Simulation summary

Calculations on TaNbRu6 (P4/mmm) (+1.5% uniaxial strain along [100]) with r2SCAN (remark: doubtful) yield an energy relative to the unstrained cell of 2.255 meV/atom.
With SevenNet-0 (machine-learned potential), we obtain for Ge5Si3 (P3m1) (-0.8% strain applied along the [1-100] axis) an energy relative to the unstrained cell of 0.327 meV/atom and a uniaxial stress, positive in tension of -0.595 GPa.
With MS2, we obtain for CdHgSSe (Pmm2) (+1.2% (001) biaxial strain) an energy relative to the unstrained cell of 0.936 meV/atom and a mean in-plane stress, positive in tension of 0.479 GPa.
With MACE-MPA-0 (machine-learned potential), we obtain for an ultrathin sheet of HfZrSnS6 (biaxial strain ε∥ = +2.4%) an energy relative to the unstrained cell of 11.57 meV/atom and a mean in-plane stress, positive in tension of 1.813 N/m.
With PBEsol, we obtain for MgTiNi2Bi2 (R3m) (-2% biaxial strain in the (0001) plane) an energy relative to the unstrained cell of 9.219 meV/atom and a mean in-plane stress, positive in tension of -3.858 GPa.
Calculations on Sn3GeO8 (Cmmm) (+1% strain applied along the [010] axis) with rigid-ion Morse (force field) yield an energy relative to the unstrained cell of 1.463 meV/atom and a uniaxial stress, positive in tension of 4.105 GPa.
Calculations on Cu2InAlO4 (C2/m) (+0.5% (001) biaxial strain) with SevenNet-0 (machine-learned potential) yield an energy relative to the unstrained cell of 0.491 meV/atom and a mean in-plane stress, positive in tension of 1.283 GPa.
With PET-OMat-S+D3(BJ) (machine-learned potential), we obtain for an ultrathin sheet of ZrPtS2Se2 (uniaxial ΔL/L0 = +1.5% along the in-plane direction orthogonal to a shortest lattice vector) an energy relative to the unstrained cell of 1.107 meV/atom and a uniaxial stress, positive in tension of 0.704 N/m.